| Formula | Space group | System | Method | Result |
|---|---|---|---|---|
| monoclinic ZnAg2SiTeSe3 | Cm, monoclinic | - | r²SCAN+rVV10 | shear modulus 16 GPa; Young's modulus of elasticity 44 GPa |
| tetragonal Zn8Ni4Ho | I4/mmm, tetragonal | - | DFT-r2SCAN | cell volume per atom 13.6 A^3/atom |
| Y2Ni9Ga | Cmmm | (100) surface | DFT-r2SCAN | surface energy σ 2.05 J m-2 |
| hexagonal GdCl3 | P6_3/m, hexagonal | - | DFT-HSE06 | theoretical band gap Eg 5.28 eV |
| orthorhombic Mo3Lu2O12 | - | phosphorus in an interstitial position (P(i)) | DFT-r2SCAN | lattice volume expansion due to a single phosphorus interstitial -23.7 Å3; change in total cell magnetisation on addition of one phosphorus atom 1 μ_B |
| orthorhombic In2PbS4 | Pnma, orthorhombic | - | r²SCAN+rVV10 | theoretical minimum direct band gap 2.08 eV |
| cubic IrPS | P2_13, cubic | - | r²SCAN+rVV10 | compression modulus 210 GPa |
| tetragonal Al4CuPt | P4/mmm, tetragonal | (1 0 0) surface plane | DFT-r2SCAN | surface energy σ 1.50 J m-2 |
| ullmannite-type NiSbSe | - | (1 0 0) surface plane | DFT-r2SCAN | r2SCAN molecular adsorption energy of NH3 -0.57 eV |
| Ca6Sn2O | Fm-3m | - | DFT-HSE06 | theoretical band gap Eg 0.65 eV |
| hexagonal AgRhBa2 | P6_3/mmc, hexagonal | - | vdW-DF-cx | cell volume per atom 36.5 A^3/atom |
| InAlTe3 | Cc | - | r²SCAN+rVV10 | shear modulus 16 GPa; Young's modulus of elasticity 39 GPa |
| orthorhombic TaCaO2N | Pnma, orthorhombic | - | r²SCAN, harmonic | r2SCAN frequency of the lowest optical mode at Γ (negative values denote imaginary frequencies) -222 cm^-1; maximum Γ-point phonon frequency ω_max (r²SCAN, no non-analytic term correction) 934 cm^-1; lowest phonon frequency at cell-doubling wave vectors from r2SCAN (negative values denote imaginary modes) -130 cm^-1; r2SCAN imaginary soft-mode frequency (most negative value, 0 if none) -222 cm^-1; maximum phonon wavenumber at the r2SCAN level 934 cm^-1 |
| orthorhombic SmKF4 | Pnma, orthorhombic | - | DFT-r2SCAN | mass per unit volume 5.05 g cm⁻³; E_hull (compound itself excluded from the hull) -28 meV/atom |
| cubic GaTcSc4 | F-43m, cubic | - | DFT-r2SCAN | theoretical band gap Eg 0.00 eV |
| tetragonal GaHg2CuSe4 | I-42m, tetragonal | - | the study of doping limits (r²SCAN, against HSE06's band edges) | n-type doping limit below the CBM -0.36 eV; p-type doping limit relative to the valence band maximum 0.28 eV; larger of the doping-limit offsets EC − E_lim(n) and E_lim(p) − EV 0.28 eV |